DFT results

Sr2MnZn2As2O2 in I4/mmm
functional: DFT-r2SCAN
total magnetic moment per atom: 0.00 μB per atom

Y3SnBr5 (yttrium tin bromide) in C2/m
functional: r2SCAN+rVV10
total magnetic moment per atom: 0.00 μB per atom

NdSmN2 (neodymium samarium nitride) in R-3m
functional: r2SCAN+rVV10
remark: 4f moments left out
total magnetic moment per atom: 0.00 μB per atom

intermetallic Li2Ni7 in P-31m
functional: DFT-r2SCAN
total magnetic moment per atom: 0.45 μB per atom

rock-salt LaN in Fm-3m
functional: r2SCANh
total magnetic moment per atom: 0.00 μB per atom

Pt4Sb3TeCl in Pm
functional: DFT-r2SCAN
total magnetic moment per atom: 0.00 μB per atom

Cs4CuO4 in C2/m
functional: DFT-PBE
total magnetic moment per atom: 0.11 μB per atom

LiCrVO4F in P-1
functional: r2SCAN+U
total magnetic moment per atom: 0.00 μB per atom

YMn2B2 in I4/mmm
functional: DFT-PBEsol
total magnetic moment per atom: 0.00 μB per atom

Lu2MnO2I4 in P-4m2
functional: r2SCAN+rVV10
total magnetic moment per atom: 0.00 μB per atom

Li2ZnO2 (lithium zinc oxide) in P2/m
functional: r2SCANh
total magnetic moment per atom: 0.00 μB per atom

CsBi2F7 (cesium bismuth fluoride) in Fm-3m
functional: DFT-r2SCAN
total magnetic moment per atom: 0.00 μB per atom

Li2BeCl4 (lithium beryllium chloride) in I-42m
functional: DFT-PBE
total magnetic moment per atom: 0.00 μB per atom

Ta2NiSi2 (tantalum nickel silicide) in P4/mbm
functional: DFT-r2SCAN
total magnetic moment per atom: 0.00 μB per atom

YbCO in C2/m
functional: r2SCAN+rVV10
remark: the magnetic order is undecided
total magnetic moment per atom: 0.33 μB per atom

Tl2TiCl5 (thallium titanium chloride) in Cmmm
functional: DFT-r2SCAN
total magnetic moment per atom: 0.12 μB per atom